Crystal & Space group & Functional & Result \\
\hline
V₂O₂(AsO₄) & P2₁2₁2₁, #19 & r2SCAN+U & density-of-states mass of conduction electrons 5.9 m_0; N_c at 300 K 3.6e+20 per cm³; energy separation to the next conduction band of the same spin 0.00 eV; separation between the spin-up and spin-down conduction band minima 1.20 eV; effective hole mass 7.2 m_0; hole DOS mass m_dh 5.7 m_0 \\
Lu₂Co(SO₄)₂(TeO₃)₂ & P1̄, #2 & r2SCAN+U & density-of-states mass of conduction electrons 8.0 m_0; N_c at 300 K 5.7e+20 per cm³; energy separation to the next conduction band of the same spin 0.27 eV; separation between the spin-up and spin-down conduction band minima 0.33 eV; effective hole mass 10 m_0; hole DOS mass m_dh 6.2 m_0 \\
CuScSnSeS₂ & Cmcm, #63 & DFT-r2SCAN & density-of-states mass of conduction electrons 1.4 m_0; N_c at 300 K 4.1e+19 per cm³; energy separation to the next conduction band 0.35 eV; effective hole mass 1.0 m_0; hole DOS mass m_dh 1.8 m_0; effective density of states at the valence band edge at 300 K 6e+19 per cm³ \\
RbLiThSe₃ & Cmcm, #63 & r2SCAN+rVV10 & density-of-states mass of conduction electrons 0.98 m_0; N_c at 300 K 2.4e+19 per cm³; energy separation to the next conduction band 0.14 eV; effective hole mass 2.0 m_0; hole DOS mass m_dh 4.5 m_0; effective density of states at the valence band edge at 300 K 2.4e+20 per cm³ \\
Ag4HgSi2S7 & Cc & DFT-r2SCAN & density-of-states mass of conduction electrons 0.27 m_0; N_c at 300 K 3.5e+18 per cm³; energy separation to the next conduction band 0.48 eV; effective hole mass 1.3 m_0; hole DOS mass m_dh 2.4 m_0; effective density of states at the valence band edge at 300 K 9.5e+19 per cm³ \\
Mg₂ScTaN₄ & P2/m, #10 & DFT-r2SCAN & density-of-states mass of conduction electrons 0.46 m_0; N_c at 300 K 7.8e+18 per cm³; energy separation to the next conduction band 2.14 eV; effective hole mass 0.62 m_0; hole DOS mass m_dh 0.87 m_0; effective density of states at the valence band edge at 300 K 2e+19 per cm³ \\
CaAlAtO₆ & P3̄1c, #163 & DFT-r2SCAN & density-of-states mass of conduction electrons 0.76 m_0; N_c at 300 K 1.7e+19 per cm³; energy separation to the next conduction band 0.13 eV; effective hole mass 8.4 m_0; hole DOS mass m_dh 19 m_0; effective density of states at the valence band edge at 300 K 2.1e+21 per cm³ \\
CoFe₃Sb₂(PO₄)₆ & R3, #146 & r2SCAN+U & density-of-states mass of conduction electrons 21 m_0; N_c at 300 K 2.5e+21 per cm³; energy separation to the next conduction band of the same spin 0.00 eV; separation between the spin-up and spin-down conduction band minima 1.19 eV; effective hole mass 5.5 m_0; hole DOS mass m_dh 5.6 m_0 \\